Crystal; Symmetry; System; Functional; Remark; Result
Cs2GeI4; I4/mmm, tetragonal; (100) slab, d_slab = 11.6 Å; PBEsol; -; computed band gap 1.12 eV
HfPo; P63/mmc; -; TASK; doubtful; mean Fermi velocity ⟨v_F⟩ 4.181 10⁵ m/s
CuNi2Ti; Pmmn, orthorhombic; (100) slab, d_slab = 8.3 Å; r2SCAN; -; workfunction 4.65 eV
MnTlLi2Br6; P-1, triclinic; (100) slab, d_slab = 20.8 Å; HSEsol; doubtful: the cells may differ in a second way, such as a distortion that only some of them made, so their differences needn't come from the stated change; EA 6.16 eV
potassium silver carbonate; Ibca, orthorhombic; -; r2SCAN; -; E_form -1.44 eV/atom
ruthenium monohydride; Fm-3m, cubic; (110) slab, d_slab = 11.2 Å; PBEsol+SOC; -; electronic density of states near the Fermi level (within about 0.2 eV) 0.715 states/eV per atom
Ti12NiAl3; P4/mmm; Cd substituting for Al (site 2 of 2), 1 in 6; optB88-vdW; doubtful: it includes the strain energy of another functional's geometry; ΔE_sub 0.99 eV
A15 V3Ge; Pm-3n; Re substituting for Ge, 1 in 8; TM; -; electronic density of states near the Fermi level (within about 0.4 eV) 1.114 states/eV per atom
InPt2Np2; P4/mbm, tetragonal; -; r2SCAN+SOC; not the ground state; magnetic moment 1.42 μ_B/atom
Sn3ZnIr4Sr2; P-4m2, tetragonal; -; LDA; -; electronic density of states near the Fermi level (within about 0.4 eV) 0.423 states/eV per atom
Au4PtSc5; P4/mmm, tetragonal; (110) slab, d_slab = 4.7 Å; HSE06; -; computed band gap 0.00 eV
Sn2Hf2S5Te3; Cm, monoclinic; neutral Sn interstitial, 36-atom supercell, referenced to the pure elements; LDA; doubtful: it includes the strain energy of another functional's geometry; E_form -0.80 eV
infinite-layer CuSrO2; -; -; LDA; -; electronic density of states near the Fermi level (within about 0.4 eV) 0.238 states/eV per atom
La2SrO4; Cmcm, orthorhombic; La-site Ba, 25% Ba substitution; r2SCAN; -; M_tot per cell 1 Bohr magnetons
iridium(III) iodide; C2/m, monoclinic; -; r2SCAN+rVV10; -; mean bond length at the I site for 2-fold coordination 2.671 Å
Bi2SrO4; C2/m, monoclinic; O-site S (site 2 of 4), 1-in-16 replacement; r2SCAN+rVV10; -; "computed largest eigenvalue gap in the neighborhood of the Fermi level 2.937 eV; computed occupied-unoccupied gap 2.937 eV"
HfSnPtSe6; -; neutral Hf-on-Sn antisite in a sheet, 36-atom cell; PBEsol; -; EA 4.80 eV
Hf3Te2; I4/mmm, tetragonal; Hf-site Mo (13-fold site), 1-in-15 replacement; MS-B86bl; -; electronic density of states near the Fermi level (within about 0.4 eV) 0.524 states/eV per atom
tungsten diboride; R-3m, rhombohedral; (11-20) slab, d_slab = 7.5 Å; r2SCAN; -; surface energy 3.08 J m-2
Mo5Ag2; I4/mmm; -; PET-OMat-S (machine-learned potential); -; "shear modulus (VRH average) 59.00 GPa; E_VRH 157.9 GPa; c11 283.2 GPa; c12 134.5 GPa; c13 141.3 GPa; c33 154.0 GPa"
Al3Ga2IrSc3; P-62m, hexagonal; (10-10) slab, d_slab = 11.5 Å; HSE06; -; workfunction 3.62 eV
PdRuCrNb5; Pmm2, orthorhombic; -; PET-OMat-S (machine-learned potential); -; "shear modulus (VRH average) 85.49 GPa; E_VRH 223.8 GPa; Γ-point frequency of the computational cell's topmost phonon branch 309.3 cm-1; mixing energy relative to Cr6RuPd and Nb6RuPd in the Pm-3 structure 45.16 meV per atom; polycrystalline Poisson's ratio ν (Hill average) 0.309; speed of sound (longitudinal, polycrystalline) 5.847 km/s"
α-copper(II) orthovanadate; -; Cu-site Mn (4-fold site), 1-in-6 replacement; PBEsol; -; "electronic density of states near the Fermi level (within about 0.4 eV) 0.284 states/eV per atom; spin polarization near the Fermi level -43.26 %; M_tot per cell 7.968 Bohr magnetons; maximum site-projected spin moment 3.212 Bohr magnetons"
IrFe2; C2/m, monoclinic; (001) slab, d_slab = 11.7 Å; SevenNet-0 (machine-learned potential); -; surface energy 1.95 J m-2